Computed values

r2SCAN+rVV10 gives Bi2Na3Se6V (C2/m) an electron effective mass of 2.10 m_e. r2SCAN predicts that GaHfF5 (C2/c) has an electron effective mass along the c axis of 1.1 m_e, a m_e* (⊥ bc) of 9.1 m_e and an electron effective mass along [010] of 11 m_e. r2SCAN predicts that AgBi2VO6 (R3) has an occupation n_3d per V atom of 2.9, a centroid of the occupied V 3d PDOS (E_VBM = 0) of -4.03 eV, an occupation n_2p per O atom of 4.9 and a centroid of the occupied O 2p PDOS (E_VBM = 0) of -3.26 eV. r2SCAN shifted to the HSE06 gap gives Ca3Na2O6Pu (C2/m) an E_onset (direct absorption, α = 1/μm) of 3.57 eV, a calculated onset–gap separation (E_onset − E_gap) of 0.10 eV, an E_onset (direct absorption, α = 10/μm) of 5.87 eV, an absorption coefficient at 589 nm from direct transitions of 0.00 per μm and a maximum theoretical PV efficiency for a 0.5-micrometer-thick absorber (direct absorption only) of 0.6 %. r2SCAN+rVV10 gives Ba2Sb2Sr (P4/mbm) a solar absorptance of an opaque sample of 67 %, a visible light transmittance of a 10 nm film of 42 %, a bandwidth of hyperbolic dispersion of 0.00 eV and a mean interband ε″ (800–2500 nm) of 5.2. r2SCAN gives IrMo2Pd (Pmm2) a Mo 4d projected DOS at the Fermi level (states/eV per Mo atom) of 0.75, an Ir 5d projected DOS at the Fermi level (states/eV per Ir atom) of 0.37 and a Pd 4d projected DOS at the Fermi level (states/eV per Pd atom) of 0.38. r2SCAN gives Sc3Ir2CuAl3 (P-62m) a bulk resistivity times mean free path along the axis where the product is largest of 20.2 ×10⁻¹⁶ Ω m². r2SCAN predicts that N2PaSbTh (I4mm) has a DOS effective mass m_d* of the conduction band of 0.86 m_e, a conduction band effective density of states N_c at 300 K of 2e+19 per cm³, an energy separation between the two lowest conduction bands of 0.16 eV, a hole effective mass of 0.39 m_e, a valence-band density-of-states effective mass of 2.1 m_e and a 300 K effective density of valence-band states N_V of 7.9e+19 per cm³.